First-principles data

We ran transition-state theory on r2SCAN+rVV10 on an isolated W adatom at a close-packed step edge of Cu(100) (remark: this method missed its lab check on barriers; the adatom is metastable, as it's lower once it enters or rearranges the surface; functionals disagree on its spin) and found that its rate constant k(25 °C) per path for hops along the step's lower edge is 210000 s⁻¹, its rate constant k(100 °C) per path for hops along the step's lower edge is 5.5e+06 s⁻¹, its rate constant k(250 °C) per path for hops along the step's lower edge is 2.2e+08 s⁻¹ and its rate constant k(400 °C) per path for hops along the step's lower edge is 1.7e+09 s⁻¹.